Simulation summary

Within DFT-r2SCAN, Rb3PaGe2O8 [P-3m1] is found to have a mean atoms-in-molecules (AIM) charge on Rb of 0.87 e, a mean atoms-in-molecules (AIM) charge on Pa of 3.05 e, a mean atoms-in-molecules (AIM) charge on Ge of 2.41 e and a mean atoms-in-molecules (AIM) charge on O of -1.31 e.